Crystal; Case; Method; Remark; Result
C vacancy near the SiO2/SiC (4H) interface on the polar faces, structure model 3; 5.8 Å into the 4H-SiC from interface 2, the C face, (000-1), of 4H-SiC against SiO2, at a site bonded to 4 Si; DFT-HSE06; "one site in one model; this method missed its lab check"; "transition level above valence band of amorphous SiO2 (+1/0) 4.29 eV; transition level below conduction band of amorphous SiO2 (+1/0) 3.18 eV; transition level above valence band of 4H-SiC (0/-2) 2.79 eV; transition level below conduction band of 4H-SiC (0/-2) 0.35 eV; transition level above valence band of amorphous SiO2 (0/-2) 5.51 eV; transition level below conduction band of amorphous SiO2 (0/-2) 1.96 eV"
Si on Hf's site near the interface of monoclinic HfO2(001) on amorphous SiO2; 1.3 Å into the monoclinic HfO2 from interface 1, at a site bonded to 7 O; DFT-HSE06; "one site in one model; a metastable level; this method missed its lab check"; "transition level above valence band of amorphous SiO2 (0/-1) 6.01 eV; transition level below conduction band of amorphous SiO2 (0/-1) 1.46 eV; transition level above valence band of monoclinic HfO2 (-1/-2) 4.75 eV; transition level below conduction band of monoclinic HfO2 (-1/-2) 0.93 eV; transition level above valence band of amorphous SiO2 (-1/-2) 5.30 eV; transition level below conduction band of amorphous SiO2 (-1/-2) 2.17 eV"
interstitial H near the interface of SiO2 on Si(001) subjected to 1.5% biaxial compressive strain; 1.4 Å into the amorphous SiO2 from interface 1, bonded to 1 Si at charge +1, bonded to 1 O at charge -1; DFT-HSE06; "one site in one model; one charge is only metastable; its rebonding leaves an atom further out short of a bond; the H stays a proton, with its electrons on the stack's own atoms; this method missed its lab check"; "transition level above valence band of amorphous SiO2 (+1/-1) 4.89 eV; transition level below conduction band of amorphous SiO2 (+1/-1) 2.59 eV; transition level above valence band of Si (0/-1) 1.07 eV; transition level below conduction band of Si (0/-1) -0.13 eV; transition level above valence band of amorphous SiO2 (0/-1) 4.69 eV; transition level below conduction band of amorphous SiO2 (0/-1) 2.78 eV"